When monoclinic La3Y5Bi4As2Te2 [Cm, monoclinic] is calculated with DFT (r2SCAN), the E_form is -1.46 eV atom⁻¹. We ran DFT (PBEsol) on the (0001) rhombohedral MgNi6Ga8 surface [R-3, rhombohedral] (slab thickness = 9.6 Å) and found that its workfunction is 4.55 eV. When the (110) surface of Nb2Mo2CN3 [P2/m] (12.7 Å film) is calculated with HSEsol, the workfunction is 3.69 eV. When the Sn_{Bi} defect in hexagonal K4Na2AsBi [P-6m2, hexagonal] (1-in-4 replacement) is calculated with mBEEF (remark: doubtful), the cell spin magnetic moment is 1 μ_B. When Sn substituting for Ga in HfPtGa [P-62c] (1 in 12) is calculated with DFT (PBEsol), the substitution energy E_sub is 0.44 eV. When monoclinic PtAuAg10 [Cm, monoclinic] is calculated with vdW-DF, the N(E) within ~0.4 eV of E_F is 0.275 states/eV per atom. We ran hybrid DFT (HSE06) on the (010) surface of CoAl2Si2 [C2/m] (3.7 Å film) and found that its N(E) within ~0.2 eV of E_F is 0.293 states/eV per atom. When the Sb_{Au} defect in monoclinic CrMn2AuN [P2, monoclinic] (1-in-6 replacement) is calculated with DFT (PBEsol) (remark: doubtful), the unit cell dimension a is 3.884 Å, the b-axis lattice constant is 3.849 Å, the c-axis length is 3.892 Å, the ⟨d⟩ from the doped site to its 12 NNs is 2.743 Å and the relative change in volume per atom is -0.707 %. We ran hybrid DFT (HSE06) on the neutral Zn_{Si} defect in monoclinic Cu2ZnSiSe3Te [Cm, monoclinic] (supercell size: 32 atoms) and found that its calculated widest band gap in the vicinity of the Fermi level is 1.117 eV and its calculated E_LUMO − E_HOMO is 0.000 eV. We ran DFT (PBEsol) on orthorhombic ZrNiPt7 [Fmm2, orthorhombic] and found that its N(E) within ~0.4 eV of E_F is 0.904 states/eV per atom, its spin polarization ratio near the Fermi energy is -7.67 %, its largest local spin magnetic moment μ_spin is 0.288 μ_B and its mixing enthalpy with respect to I4/mmm ZrPt8 and I4/mmm ZrNi8 is -20.49 meV/atom. We ran DFT (r2SCAN) on the (11-20) surface of Na2LiCoH6 [P-3m1] (10.0 Å film) and found that its electron affinity (EA) is 2.59 eV. When trigonal PdNi3In6 [P3m1, trigonal] is calculated with DFT (r2SCAN), the N(E) within ~0.4 eV of E_F is 0.318 states/eV per atom. We ran DFT (LDA) on the neutral Va_{Mg} defect (next to 8 Mg, 5 Pt and 2 Zr) in orthorhombic Mg3ZrPt2 [Pmc21, orthorhombic] (24-atom cell, μ_i = μ_i(pure element)) (remark: doubtful: it includes the strain energy of another functional's geometry) and found that its defect formation enthalpy ΔH_f is 2.24 eV. When a neutral C vacancy in Hf4ZrCN4 [I4mm] (50-atom cell) is calculated with AM05, the N(E) within ~0.4 eV of E_F is 0.279 states/eV per atom. When V2Mn3Ru3 [R3m] is calculated with DFT (r2SCAN) (remark: doubtful), the N(E) within ~0.4 eV of E_F is 0.679 states/eV per atom, the spin polarization ratio near the Fermi energy is 27.68 % and the largest local spin magnetic moment μ_spin is 3.785 μ_B. When the neutral Va_{Pb} defect (site 3 of 3) in monoclinic ordered PbS0.625Se0.375 [P2/m, monoclinic] (supercell size: 32 atoms) is calculated with DFT (r2SCAN), the mean outward relaxation of the nearest neighbours around the defect is 0.145 Å and the maximum change in position of a host atom is 0.273 Å. When Ta8PdPt [P-1] is calculated with hybrid DFT (HSE06), the E_form is -0.25 eV atom⁻¹. We ran DFT (r2SCAN) on a neutral Pb-on-S antisite (site 2 of 3) in Pb5CdS6 [P-3m1] (36-atom cell) and found that its mean outward relaxation of the nearest neighbours around the defect is 0.133 Å and its maximum change in position of a host atom is 0.134 Å. When the (1 0 0) monoclinic SrCuNiF6 surface [C2, monoclinic] (slab thickness = 5.4 Å) is calculated with DFT (r2SCAN), the largest local spin magnetic moment μ_spin is 1.710 μ_B. We ran DFT (LDA) on the Pb_{Al} defect (site 1 of 5) in rhombohedral ordered AlP0.2Sb0.8 [R3m, rhombohedral] (1-in-20 replacement) (remark: doubtful: the moment doesn't fit the electron count, so bands are partly filled on this k-mesh) and found that its cell spin magnetic moment is 0.555 μ_B and its largest local spin magnetic moment μ_spin is 0.121 μ_B. When the (100) surface of Np2Pd2In [P4/mbm] (3.8 Å film) is calculated with DFT (r2SCAN) (remark: not the ground state; doubtful), the N(E) within ~0.2 eV of E_F is 0.758 states/eV per atom. We ran DFT (r2SCAN) on the Sb_{Sn} defect in A15 V3Sn [Pm-3n, cubic] (1-in-8 replacement) and found that its N(E) within ~0.4 eV of E_F is 1.208 states/eV per atom. When the S_{Te} defect in hexagonal zirconium monotelluride [P-6m2, hexagonal] (1-in-18 replacement) is calculated with PET-MAD-S 1.6 (machine-learned potential), the substitution energy E_sub is -0.96 eV. When the (0 1 0) orthorhombic RhAsS surface [Pca21, orthorhombic] (slab thickness = 11.5 Å) is calculated with DFT (PBEsol), the calculated minimum direct band gap is 0.304 eV.